Simulation summary

crystal, space group, case, functional, remark, result
ThFe2Si2, "I4/mmm, tetragonal", -, GGA-PBEsol, -, density of states N(E) averaged over approximately EF ± 0.2 eV 0.637 states/eV per atom; G_Hill 93.10 GPa; E_Hill 235.8 GPa; single-crystal elastic constant C11 283.5 GPa; single-crystal elastic constant C12 146.0 GPa; single-crystal elastic constant C13 106.5 GPa
Ag4BaAs2, "R-3m, rhombohedral", -, r²SCAN, -, density of states N(E) averaged over approximately EF ± 0.2 eV 0.087 states/eV per atom
1T-TiSe2, P-3m1, +1.5% uniaxial strain along [1-100], HSE06+D3(BJ), -, density of states N(E) averaged over approximately EF ± 0.2 eV 0.071 states/eV per atom
HfTaS2Te2, "P3m1, trigonal", -, r2SCAN+rVV10, -, density of states N(E) averaged over approximately EF ± 0.2 eV 0.523 states/eV per atom
Ti4CN3, "Cmmm, orthorhombic", -0.8% uniaxial strain parallel to [010], r²SCAN, -, density of states N(E) averaged over approximately EF ± 0.2 eV 0.360 states/eV per atom; ΔE vs. the undeformed cell 1.124 meV per atom; uniaxial stress (tension positive) -4.307 GPa
phosphorus, "R-3m, rhombohedral", initial structure: R-3m, r2SCAN+D4, -, density of states N(E) averaged over approximately EF ± 0.2 eV 0.125 states/eV per atom
MoCo, Pnma, -, DFT-LDA, -, density of states N(E) averaged over approximately EF ± 0.2 eV 1.147 states/eV per atom
FeCo2Ge, "P4/mmm, tetragonal", +1.6% isotropic strain within the (001) plane, GGA-PBEsol, -, "density of states N(E) averaged over approximately EF ± 0.2 eV 0.702 states/eV per atom; Fermi-surface average of vF 2.738 10⁵ m/s; DOS spin polarization near EF -48.05 %; largest local magnetic moment (spin contribution) 2.747 μB; E_MCA (positive: easy axis, negative: easy plane) -0.058 meV per atom; MAE per unit volume (positive for easy-axis anisotropy) -0.814 MJ/m³"
Hf2Sc4CuAu, "Pmmm, orthorhombic", +4.5% [010]/[001] shear strain, BEEF-vdW, -, density of states N(E) averaged over approximately EF ± 0.2 eV 1.093 states/eV per atom
Fe5Ir4, "I4/mmm, tetragonal", +3.6% [110]/[001] shear strain, mBEEF, not the ground state, density of states N(E) averaged over approximately EF ± 0.2 eV 0.961 states/eV per atom; DOS spin polarization near EF -3.55 %; largest local magnetic moment (spin contribution) 2.768 μB
Mg3Cu4In, I4/mmm, -, PBEsol+D3(BJ), -, density of states N(E) averaged over approximately EF ± 0.2 eV 0.235 states/eV per atom
Cd3PbS4, "Pm-3m, cubic", -, rSCAN, -, density of states N(E) averaged over approximately EF ± 0.2 eV 0.108 states/eV per atom
SnGe3Pb6, I-4m2, "+3% biaxial strain in the (001) plane, other dimensions held", v2-sregTM, -, density of states N(E) averaged over approximately EF ± 0.2 eV 0.243 states/eV per atom
Pt3S3TeSe2, Cm, +0.8% biaxial strain in the (001) plane, GGA-PBEsol, -, density of states N(E) averaged over approximately EF ± 0.2 eV 0.169 states/eV per atom; ΔE vs. the undeformed cell 1.038 meV per atom; average of the two in-plane principal stresses (tension taken as positive) 1.077 GPa
Ti2AlC MAX phase, P63/mmc, -, r2SCAN+rVV10, -, density of states N(E) averaged over approximately EF ± 0.2 eV 0.323 states/eV per atom
TiPt3, "Pmmn, orthorhombic", in the unit cell of TiNi3, GGA-PBEsol, -, density of states N(E) averaged over approximately EF ± 0.2 eV 0.374 states/eV per atom